Within r²SCAN on HSE06 geometries, the Mg-K pair (Mg(Si)–K(i)) in quartz (SiO2) (P3221) (charge 0, spin 1/2, about C1 symmetry, nucleus: K with 9 O at 2.43 to 3.07 Å and 1 Mg at 2.78 Å, part of the defect, 4.28 Å from the atom with the most spin) (remark: HSE06, which gave the structure, may spread the hole too far; the isotropic part lacks core polarization) is found to have an isotropic ³⁹K hyperfine coupling a of 2.65 MHz and an axial ³⁹K hyperfine coupling b (A∥ = a + 2b) of 0.91 MHz. The Ge-Zr pair (Ge(Al)–Zr(Al)) in AlN (charge +1, spin 1/2, about Cs symmetry, nucleus: N with 1 Ge at 1.89 Å and 3 Al at 1.91 to 1.93 Å, 5.02 Å from the atom with the most spin) was studied in r²SCAN on HSE06 geometries (remark: this charge is never the stable one; in a test radical the isotropic part was over 25% off the all-electron value), where its isotropic ¹⁴N hyperfine coupling a equals 7.51 MHz and its axial ¹⁴N hyperfine coupling b (A∥ = a + 2b) equals 0.49 MHz. An F atom (bonded to Mo, and to 2 Zn of the surface) of intact adsorbed MoF6 on fluorinated wurtzite-phase ZnO(10-10) carrying 11.9 F/nm² (adsorption density 0.75 nm⁻²) was studied in HSE06 ΔSCF on r²SCAN+rVV10 geometries (remark: its lab check passed, but had no case like this; the surface is metastable, as it has a lower form; partly dissociated, with a bond stretched by over 18%; at best metastable, as a reacted form is lower; a bond of the surface opens), where its core-level F 1s binding energy (from the vacuum level of the adsorbate-free surface, calibrated to one measured line) equals 692.36 eV. Within RPBE at r²SCAN's lattice, vanadium (V, which isn't a vacancy) on Si's site next to interstitial C in 4H-SiC (P63mc) (4H polytype, charge +3, Cs symmetry, local vibrational mode: the 2nd highest of 4) (remark: may lie within the host's longitudinal optical band) is found to have a harmonic wavenumber of 957 cm-1. Within HSE06, interstitial Ag in ordered Hf0.5Zr0.5O2 (Cmmm) (remark: this charge state isn't settled) is found to have a distance from the Ag atom to its nearest neighbour, O (charge -4) of 2.20 Å. the gas-phase ligand exchange SiH2I2 + Al(N(CH3)2)3 → SiH2IN(CH3)2 + Al(N(CH3)2)2I was studied in transition-state theory with Eckart tunneling on r²SCAN-D4//ωB97X-D3(BJ) (remark: not checked against measurements; overstated, as the saddle lies below the reactants), where its log10 of the rate constant in cm³ molecule⁻¹ s⁻¹ (100 °C, high-pressure limit) equals -16.2, its log10 of the rate constant in cm³ molecule⁻¹ s⁻¹ (200 °C, high-pressure limit) equals -16.1, its log10 of the rate constant in cm³ molecule⁻¹ s⁻¹ (300 °C, high-pressure limit) equals -16.0 and its log10 of the rate constant in cm³ molecule⁻¹ s⁻¹ (400 °C, high-pressure limit) equals -16.0. Mo hopping between interstitial positions in RuSi (Pm-3m) was studied in r2SCAN (remark: not checked against measurements; a lower path may be missing), where its migration barrier (in all three dimensions) equals 1.34 eV, its solution energy at the highest saddle (against bulk Mo) equals 9.24 eV and its migration barrier as a true interstitial, never resting on a host atom's site equals 0.50 eV. B2H6 on chlorinated monoclinic HfO2(-111) with 2.3 terminal and 6.9 bridging Cl per nm² (molecular adsorption, coverage 0.76 nm⁻²) was studied in HSE06-D3//r²SCAN+rVV10 (remark: not checked against measurements), where its adsorption energy (negative if bound) equals -0.31 eV. Within r²SCAN+rVV10, wurtzite GaN with 4.17% of the anions replaced by As (stress-free Ga48N46As2 supercell, coherent polarization reversal via the layered hexagonal structure) is found to have a mean travel of the anions relative to the cations of 1.287 Å and an effective charge of an anion over its travel of -2.96 e. the reaction HCOOH* → CHOH* + O* on Ir(111) precovered with 2.5 Me-amd per nm² (1.61 nm² cell, Me-amd: N,N'-dimethylacetamidinate) was studied in RPBE//rev-vdW-DF2 (remark: it binds differently on the clean surface; the clean surface's cell may differ in width), where its energy of the transition state less that on the clean surface, both relative to the gas equals 0.31 eV. Within PW6B95-D3(BJ)//ωB97X-D3(BJ), the pre-reaction complex of the gas-phase protolysis PtF6 + HN(CH3)2 → Pt(N(CH3)2)F5 + HF (S = 1) (remark: not checked against measurements; strong spin-orbit coupling is left out) is found to have an enthalpy at 298 K relative to the separated reactants of -273.4 kJ/mol. An In atom (bonded to 5 O; 3.95 Å from the defect) at an O vacancy (charge +2; the missing O was bonded to 3 In and 1 Zn; nearest metals In at 2.0 Å, Zn at 2.2 Å, In at 2.2 Å, In at 2.9 Å and Zn at 3.1 Å) in amorphous In-Ga-Zn oxide (In:Ga:Zn = 10:1:1) was studied in LAK on r²SCAN geometries (remark: such values missed their lab check, which had only other elements; a learned potential made the glass; includes a lasting rearrangement of the glass), where its quadrupole coupling C_Q of ¹¹⁵In equals -333 MHz. The recoil ejection of F from the surface of clean Ge(100)-p(2×2) buckled-dimer surface after addition of 6.3 F atoms per nm² (outermost F coordinated to 1 Ge of the surface, one run after a 5.165 eV kick straight out along the normal, lateral cell area 1.28 nm², 0 K) was studied in r²SCAN molecular dynamics, where its magnetic moment within the F's atomic spheres (at 7.84 fs) equals 0.00 μB, its magnetic moment within the F's atomic spheres (at 17.69 fs) equals 0.00 μB, its magnetic moment within the F's atomic spheres (at 30.83 fs) equals 0.49 μB, its magnetic moment within the F's atomic spheres (at 47.7 fs) equals 0.61 μB and its magnetic moment within the F's atomic spheres (at 67.21 fs) equals 0.62 μB. the gas-phase protolysis Rh(EtCp)(cod) + N2H4 → Rh(NH2NH)(cod) + EtCpH (EtCpH: 1-ethylcyclopentadiene, cod: 1,5-cyclooctadiene) was studied in PBE0-D3(BJ)//ωB97X-D3(BJ) (remark: the same calculation in ωB97M-V missed its lab check on transition metals' reaction enthalpies), where its reaction enthalpy at 298 K equals 130.4 kJ/mol. Within r²SCAN molecular dynamics, the recoil ejection of Mo from the surface of initially bare Mo(110), then modified (added Cl: 4.8 per nm²) (kick along the outward normal to the Mo atom, which has 10 Mo-Mo and 2 Mo-Cl bonds to the surface and lies 1.82 Å below the highest atom, 0.84 nm² cell at 0 K) (remark: this method missed its lab check on differences between elements' cohesive energies; it probably has to squeeze past another atom) is found to have a threshold recoil energy of 9.73 eV and a ratio of the threshold recoil energy to the frozen-atom removal energy of 1.41. A Mo atom occupying a Ti lattice site in rutile (TiO2) (spin state with total moment 2 μB for defect charge 0 and 3 μB for defect charge -1, metastable form of the defect at charge 0) was studied in HISS (remark: depends on the cell's size), where its mass-weighted displacement ΔQ between the charge states (0/-1) equals 1.20 amu^½ Å and its largest displacement of an atom between the charge states (0/-1) equals 0.10 Å. The C-Mg pair (C(N)–Mg(Si)) in beta-Si3N4 (most favourable atomic arrangement for each defect charge) was studied in DD-r²SCAN (remark: the pair may not be bound; its two charges lie on unlike sites or axes; not checked against measurements), where its transition level above valence band (-1/-2) equals 3.04 eV, its pressure coefficient of the transition level's height above the valence band (-1/-2) equals 24 meV/GPa and its pressure coefficient of the transition level's depth below the conduction band (-1/-2) equals -9 meV/GPa. Within binary-encounter-Bethe (BEB) theory on G0W0 levels//ωB97X-D3(BJ), gaseous Mo(NtBu)(OH)2 (name: (tert-butylimido)dihydroxomolybdenum) (remark: not checked against measurements; a ground state's spin is unsure) is found to have a total electron-impact ionization cross section at 50 eV of 22.4 Å², a total electron-impact ionization cross section at 70 eV of 23.8 Å², a total electron-impact ionization cross section at 100 eV of 23.3 Å², a total electron-impact ionization cross section at 200 eV of 18.7 Å², a total electron-impact ionization cross section at 500 eV of 11.1 Å² and a total electron-impact ionization cross section at 1000 eV of 6.78 Å². Within RPBE//rev-vdW-DF2, the reaction CH3OH* → CH3O* + H* on Rh(211) precovered with 5.6 Cl per nm² (1.07 nm² cell) (remark: not checked against measurements) is found to have a reaction energy (each species adsorbed separately) of 0.40 eV. Within HSE06 on r²SCAN geometries, an O atom (bonded to 2 In and 2 Zn; 2.83 Å from the defect) at an O vacancy with one H 4.2 Å away (charge +1; as H on metal; the missing O was bonded to 3 In and 1 Zn; the metals nearest to the vacant site are In at 2.0 Å, In at 2.3 Å, In at 2.5 Å, Zn at 2.6 Å and Zn at 2.6 Å) in indium zinc oxide (amorphous, 1 In per 1 Zn) (remark: such values missed their lab check; a learned potential made the glass) is found to have a quadrupole coupling C_Q of ¹⁷O of -2.47 MHz. Within LAK ΔSCF on r²SCAN geometries, the metal atom (of those within 4 Å) whose 1s level changes most at interstitial H (charge +1) in a-InGaZnO (In:Ga:Zn = 3:2:1) (remark: not checked against measurements; a learned potential made the glass; without the cell's charged background, about 0.2 eV higher per unit of positive charge; some sites include a lasting rearrangement of the glass) is found to have a core-level In 3d binding-energy shift (relative to its element's mean in the defect-free film, lowest of 12 sites where that is In) of -0.27 eV, a core-level In 3d binding-energy shift (relative to its element's mean in the defect-free film, highest of 12 sites where that is In) of 0.67 eV, a core-level Zn 2p binding-energy shift (relative to its element's mean in the defect-free film, mean over 4 sites where that is Zn) of 0.38 eV, a core-level Zn 2p binding-energy shift (relative to its element's mean in the defect-free film, lowest of 4 sites where that is Zn) of 0.15 eV and a core-level Zn 2p binding-energy shift (relative to its element's mean in the defect-free film, highest of 4 sites where that is Zn) of 0.66 eV. Within HSE06 on r²SCAN+rVV10 geometries, wz-MgO with 4 Zn in place of Mg in 16 formula units (single SQS, zero stress, space group P1) (remark: not checked against measurements; the wurtzite cell's phonons weren't tested) is found to have a calculated band gap of 4.40 eV. Within r2SCAN, Ag on Cd's site next to Cl on Te's site in zinc-blende CdTe (F-43m) (charge 0) is found to have a Bader charge of Te (mean over 3 atoms 3.5 Å from the defect's centre) of -0.53 e, a Bader charge of Cd (mean over 3 atoms 3.7 Å from the defect's centre) of 0.70 e, a Bader charge of Te (mean over 2 atoms 4.8 Å from the defect's centre) of -0.59 e, a Bader charge of Cd (mean over 3 atoms 5.8 Å from the defect's centre) of 0.59 e and a Bader charge of Te (mean over 3 atoms 5.9 Å from the defect's centre) of -0.59 e. an O vacancy near the interface of orthorhombic HfO2(100) on amorphous SiO2 (5.0 Å into the amorphous SiO2 from interface 1, total charge 0, reaction: Si-Si + H2O → Si-OH + H-Si) was studied in r2SCAN (remark: one path at one site in one model; may include a change elsewhere in the stack; the start differs between HSE06 and r2SCAN; not checked against measurements), where its energy of the initial state relative to the neutral site alone and H2O in the gas equals -0.36 eV. Within HSE06 on r²SCAN+rVV10 geometries, polar orthorhombic (Pca21) Hf0.5Zr0.5O2 with Sr on 3.12% of the cation sites and compensating vacancies on 1.56% of the O sites ((111) film at +1% biaxial strain, one quasi-random Zr16Hf15SrO63 cell, lowest unconstrained path found for polarization reversal in 32 formula units) is found to have a calculated band gap (at the transition state) of 5.58 eV. Within r²SCAN+rVV10, the etch step ClF(g) → Cl (on the site's own Si) + F (on a further Si and a further Si), with the surface's Si-Si parted (the first reaction of ClF near the Si-Si dimer bond of (*Si)2(*SiF)SiF) on (2×1)-reconstructed Si(100) surface with each dimer atom capped by a single F (supercell cross-section 1.18 nm²) (remark: not checked against measurements) is found to have a reaction energy (from the separated reactants to the product) of -3.94 eV. Within RPBE on rescaled r²SCAN geometries, the Mn-S pair (Mn on Cu's site and S on Cu's site) in Cu (Fm-3m) (108-site supercell, 2.50 Å apart, on lattice sites 2.53 Å apart, sharing 4 host neighbours) (remark: the same calculation in r2SCAN missed its lab check on indium's pairs in Cu and Ag) is found to have a binding energy (positive if they attract) of 0.114 eV. Within PW6B95-D3(BJ)//ωB97X-D3(BJ), the gas-phase ligand exchange Ti(CH3)Cl3 + SiH(CH3)3 → TiHCl3 + Si(CH3)4 (remark: not checked against measurements) is found to have an activation enthalpy at 298 K (from separated reactants, singlet path) of 106.1 kJ/mol. Within r2SCAN, ZrC (Fm-3m) ([100] tensile deformation with full transverse and shear relaxation) is found to have a transverse strain (perpendicular to the load and to [010], at 1% tensile strain) of -0.2 %, a transverse strain (perpendicular to the load and to [010], at 2.5% tensile strain) of -0.5 %, a transverse strain (perpendicular to the load and to [010], at 5% tensile strain) of -0.9 % and a transverse strain (perpendicular to the load and to [010], at 7.5% tensile strain) of -1.2 %. Within optB88-vdW//rev-vdW-DF2, CH3CH2I* dissociating to C2H5* + I* on Ru(0001) at 3.1 Me-amd/nm² (1.59 nm² cell, Me-amd: N,N'-dimethylacetamidinate) (remark: not checked against measurements) is found to have a reaction energy (each species adsorbed separately) of -1.26 eV. Within r2SCAN, a Zn atom (bonded to 5 O at 1.97 to 2.20 Å) in a-InGaZnO (In:Ga:Zn = 1:3:2) (pristine, quenched model 6) (remark: such values missed their lab check; a learned potential made the glass) is found to have a quadrupole coupling C_Q of ⁶⁷Zn of 15.6 MHz and a field-gradient asymmetry η of 0.65. A Pt atom occupying a Ge lattice site in quartz-type GeO2 was studied in r2SCAN, where its distance from the Pt atom to its nearest neighbour, O (charge -2) equals 2.00 Å, its displacement of the Pt atom from the lattice site (charge -2) equals 0.34 Å, its distance from the Pt atom to its nearest neighbour, O (charge -3) equals 1.99 Å and its displacement of the Pt atom from the lattice site (charge -3) equals 0.74 Å.